{"compound": "monoclinic intermetallic Y3Pd7Ga4", "space_group": "C2/m", "method": "DFT-r2SCAN", "Im ε_inter at ħω = 0.5 eV": 86, "Im ε_inter at ħω = 0.75 eV": 59, "Im ε_inter at ħω = 1 eV": 37, "Im ε_inter at ħω = 1.25 eV": 29, "Im ε_inter at ħω = 1.5 eV": 25, "Im ε_inter at ħω = 2 eV": 18}
{"compound": "monoclinic La6Bi2AsSe3", "space_group": "C2/m", "method": "r2SCAN+rVV10", "N_5d(E_F) of La in states/(eV·La atom)": 0.59, "N_4f(E_F) of La in states/(eV·La atom)": 0.11, "N_6s(E_F) of Bi in states/(eV·Bi atom)": 0.002, "N_6p(E_F) of Bi in states/(eV·Bi atom)": 0.10, "N_4s(E_F) of As in states/(eV·As atom)": 0.001, "N_4p(E_F) of As in states/(eV·As atom)": 0.057}